Computed values

Al4Co3Ti8 (P-4m2) by r2SCAN meta-GGA => magnetization M 0.35 Bohr magnetons per atom
NpCaNa2Te4 (P2/m) by r2SCAN+rVV10 => magnetization M 0.00 Bohr magnetons per atom
NiCu4Li3O8 (C2/m) by r2SCAN+U => magnetization M 0.00 Bohr magnetons per atom
VMnO4 (Imma) by r2SCAN+U => magnetization M 0.00 Bohr magnetons per atom